First-principles data

crystal & symmetry & case & functional & remark & result & experimental value \\
\hline
NaLiTaNbO6 & R3 & - & PBEsol & doubtful & harmonic mean of the directional hole effective masses 2.221 mₑ & - \\
3R-indium monoselenide & - & isolated sheet, 1 layer thick & PBE+D3(BJ) & - & harmonic mean of the directional hole effective masses 3.567 mₑ & - \\
HfGeO4 (hafnium germanate) & No. 46 & - & r2SCAN & doubtful & harmonic mean of the directional hole effective masses 2.977 mₑ & - \\
Sn3V2O8 & C2 & sheet, 1 layer & rev-vdW-DF2 & - & harmonic mean of the directional hole effective masses 1.440 mₑ & - \\
WMo2S6 & No. 8 & - & PBE & - & harmonic mean of the directional hole effective masses 0.741 mₑ & - \\
Cs3Rb3O2Br2 & No. 69 & - & PBE & doubtful: the gap is so narrow that the bands may be inverted & harmonic mean of the directional hole effective masses 0.814 mₑ & - \\
Al4P3As & R3m & - & PBE & - & harmonic mean of the directional hole effective masses 0.339 mₑ; polycrystalline shear modulus in the Voigt-Reuss-Hill approximation 45.19 GPa; VRH-averaged elastic modulus E 113.8 GPa; stiffness matrix element C11 147.4 GPa; stiffness matrix element C12 48.85 GPa & - \\
InAlSeTe & No. 6 & - & LDA & - & harmonic mean of the directional hole effective masses 0.188 mₑ & - \\
Ge2SeS3 & No. 1 & - & LDA & doubtful & harmonic mean of the directional hole effective masses 2.041 mₑ & - \\
3R-MoSe2 & R3m & - & LDA & - & harmonic mean of the directional hole effective masses 0.937 mₑ & MoSe2 (phase not stated): hole mass = 0.75 m_e (monolayer, spin-resolved, heavier of two spin-split valence bands) \\
Li6Sb2Se5S & No. 1 & - & PBEsol & - & harmonic mean of the directional hole effective masses 1.104 mₑ; ΔH_mix relative to Li3SbS3 (R-3) and Li3SbSe3 (R-3) 2.162 meV per atom & - \\
Cs2MnH3F3 & Fmm2 & - & PBEsol & - & harmonic mean of the directional hole effective masses 2.703 mₑ & - \\